{"formula": "CsCl-type caesium fluoride", "xc": "PBE", "magnetization M [μB per atom]": 0.00}
{"formula": "Rb2KAu7", "sg": "P3m1", "xc": "r²SCAN", "density [g/cm3]": 9.96, "decomposition energy ΔE_d (compound minus competing phases) [meV atom⁻¹]": 40, "atomization energy per atom [eV per atom]": 2.91, "DOS(E_F) [per eV per atom]": 0.27}
{"formula": "tetragonal cesium ruthenium phosphide CsRu₂P₂", "sg": "I4/mmm, tetragonal", "xc": "r²SCAN", "density [g/cm3]": 5.74, "atomization energy per atom [eV per atom]": 4.75, "DOS(E_F) [per eV per atom]": 0.45}
{"formula": "monoclinic RbNaFeO(PO₄)", "sg": "P2₁/m, monoclinic", "xc": "r²SCAN", "largest atom-resolved magnetic moment [μ_B]": 3.55, "μ_0M [T]": 0.00, "energy change from FM to the most stable non-FM ordering [meV per magnetic atom]": -323}